First-principles data

A (10-17) slab of Ti3Cr2Tc2 (space group R-3m) was studied in r2SCAN meta-GGA, where its surface energy equals 2.5 J m-2.
Ti5Ta2N8 (space group P-1) was studied in DFT (PBEsol), where its volume per atom equals 10 A^3/atom.